Calculated properties

rhombohedral InGa4P5(11-20) (space group R3m), 3.9 Å thick layer / LDA (remark: doubtful: it includes the strain energy of another functional's geometry) / surface energy: 0.73 J/m2